DFT results

Within RPBE//rev-vdW-DF2, the reaction Ni(iPr-amd)* → Ni(CH3CH(CH2)NC(CH3)NCH(CH3)CH3)* + H* on Ni/Si-terminated NiSi(010) (axes b < a < c) (iPr-amd: N,N'-diisopropylacetamidinate) (remark: this method puts whole depositions too far uphill; may include a sideways shift of the top layer, which this method favours) is found to have a reaction energy for separately adsorbed reactants and products of -0.09 eV.
Within rev-vdW-DF2, N₂O(ads) → NO(ads) + N(ads) on Mo(110) at a N(CH₃)₂ precoverage of 4.5 nm⁻² (1.12 nm² surface supercell) (remark: not checked against measurements; an adsorbed state may be short-lived; it may split as it lands; the layer rearranges into a higher form than its reference, and a lower one may exist) is found to have a reaction energy for separately adsorbed reactants and products of -2.32 eV.
Within rev-vdW-DF2//r2SCAN+rVV10, the etch step XeF2(g) → F (held as an anion, near the surface but with no covalent bond to it) + F (on 3 Mo) + Xe (near the surface, with no covalent bond to it) (XeF2 breaking its Xe-F bond) on monolayer MoS2, with one top S in 16 missing (1.40 nm² cell) (remark: not checked against measurements) is found to have a reaction energy from separated reactants to product of -1.87 eV.
SiFI* dissociation to SiI* + F* on the Ti₅Si₃(0001) surface exposing both Si and Ti was studied in r2SCAN+rVV10//rev-vdW-DF2 (remark: not checked against measurements; run without spin, with rev-vdW-DF2's change with spin added; the program warned about an electronic state), where its reaction energy for separately adsorbed reactants and products equals -0.80 eV.